DFT results

compound & space group & case & functional & remark & result & observed \\
\hline
Mg2SnSiAs4 & C2 & neutral Si-on-Sn antisite, under -3% of biaxial strain in the (110) plane, 32-atom cell & HSE06@PBE & - & calculated largest energy gap near the Fermi level 1.759 eV; calculated E$_{LUMO}$ − E$_{HOMO}$ 1.759 eV & - \\
BaSrF$_{4}$ & R$\bar{3}$m, no. 166 & - & HSE06@PBE & - & calculated largest energy gap near the Fermi level 8.569 eV; calculated E$_{LUMO}$ − E$_{HOMO}$ 8.569 eV & - \\
romarchite (tin monoxide) & - & free-standing 2D crystal, 3L & r2SCAN+rVV10 & - & ionization potential (IP) 4.4 eV & SnO (P4/nmm): ionisation energy 4.65 eV (film, p-type, measured in air, photoelectron spectroscopy in air) \\
Pt$_{2}$Si$_{3}$ & P6$_{3}$/mmc, no. 194 & neutral platinum-on-silicon antisite (PtSi) (6-fold site), supercell of 30 atoms, under silicon-rich conditions & r2SCAN+rVV10 & doubtful: it includes the strain energy of another functional's geometry & E$_{f}$ 1.6 eV & - \\
Sb$_{2}$InP$_{3}$ & P$\bar{6}$m2, no. 187 & (11$\bar{2}$0)-oriented surface, d$_{slab}$ = 6.9 Å & PBEsol & doubtful & electronic DOS in a window of about ±0.2 eV centered on the Fermi energy 0.301 states/eV per atom & - \\
A-type gadolinium oxide & - & (0001)-oriented surface, d$_{slab}$ = 17.5 Å & SevenNet-0+D3(BJ) (machine-learned potential) & - & surface energy σ 1.1 J/m² & - \\
chalcopyrite magnesium silicon arsenide & I$\bar{4}$2d, no. 122 & - & SevenNet-l3i5+D3(BJ) (machine-learned potential) & - & V/N 23 A^3/atom & - \\
Ga$_{2}$Al$_{2}$PN$_{3}$ & Fmm2, no. 42 & - & PBE & - & V/N 13 A^3/atom & - \\
Sc$_{2}$YAl$_{2}$N$_{5}$ & R$\bar{3}$m, no. 166 & carbon-for-nitrogen substitution (CN) (next to 3 Al and 3 Sc), 5% C substitution & LDA & - & calculated largest energy gap near the Fermi level 0.213 eV; calculated E$_{LUMO}$ − E$_{HOMO}$ 0.000 eV & - \\
NaHFCl & R3m, no. 160 & (11$\bar{2}$0)-oriented surface, d$_{slab}$ = 6.1 Å & PBE0@PBE & - & calculated direct gap E$_{g}$,dir 6.878 eV & - \\
SnGeSi2O8 & C2 & - & r2SCAN+rVV10 & - & calculated largest energy gap near the Fermi level 4.019 eV; calculated E$_{LUMO}$ − E$_{HOMO}$ 4.019 eV & - \\
Sn$_{2}$GeGa$_{5}$ & P3m1, no. 156 & arsenic-for-gallium substitution (AsGa) (next to 7 Ga), 20% As substitution & PBEsol & - & electronic DOS in a window of about ±0.4 eV centered on the Fermi energy 0.364 states/eV per atom & - \\
PbGe$_{11}$ & P3m1, no. 156 & neutral germanium vacancy (VGe) (site 5 of 11), cell size N$_{atoms}$ = 48 & PBEsol & - & electronic DOS in a window of about ±0.4 eV centered on the Fermi energy 0.175 states/eV per atom & - \\
Co4HfZrSi4 & C2/m & (010) surface, 7.4 Å film & r2SCAN & - & work function φ 4.6 eV & - \\
Zr$_{2}$Ti$_{3}$N$_{5}$ & R$\bar{3}$m, no. 166 & neutral hydrogen at an interstitial site (H$_{\mathrm{i}}$), cell size N$_{atoms}$ = 40 & PBEsol & - & maximum host-atom displacement 0.114 Å & - \\
Co$_{2}$NiSi$_{6}$ & Immm, no. 71 & - & SevenNet-l3i5 (machine-learned potential) & - & enthalpy of formation -0.5 eV atom⁻¹ & - \\
Fe$_{3}$Co$_{2}$ & Fmmm, no. 69 & (010)-oriented surface, d$_{slab}$ = 4.0 Å & EAM (force field) & - & surface energy σ 1.7 J/m² & - \\
InGa$_{2}$AsSb$_{2}$ & P3m1, no. 156 & (11$\bar{2}$0)-oriented surface, d$_{slab}$ = 4.3 Å & PBE+D4 & doubtful: it includes the strain energy of another functional's geometry & surface energy σ 0.6 J/m² & - \\
Mg$_{2}$ZnSi$_{3}$N$_{6}$ & P31m, no. 157 & - & PBE & doubtful & total (electronic + ionic) dielectric constant 10 & - \\
CaYAsS & P4/mmm, no. 123 & (110)-oriented surface, d$_{slab}$ = 8.5 Å & revPBE & - & electron affinity (EA) 3.4 eV & - \\
3R-LaCuO$_{2}$ & - & neutral lanthanum-on-copper antisite (LaCu), cell size N$_{atoms}$ = 32 & PBE & - & mean outward relaxation of the nearest neighbours around the defect 0.335 Å; maximum host-atom displacement 0.335 Å & - \\
thorium digermanide & I4$_{1}$/amd, no. 141 & (110)-oriented surface, d$_{slab}$ = 7.1 Å & PBEsol & - & electronic DOS in a window of about ±0.2 eV centered on the Fermi energy 0.535 states/eV per atom & - \\
BiSbSTe2 & - & sheet & SCAN & - & enthalpy of formation -0.2 eV atom⁻¹ & - \\
WSSe & R3m & sheet, 4 layers & r2SCAN & doubtful & electron affinity (EA) 5.8 eV & - \\